Simulation summary

1. Ir (fcc) sigma-9 (114)[1-10] symmetric tilt boundary containing C, energetically preferred site, 1.25 nm² of boundary area per solute atom: r²SCAN distance between the carbon solute and its closest iridium neighbor 1.96 Å, QTAIM charge of the C solute -0.59 e, Voronoi volume of the C solute 10.5 Å3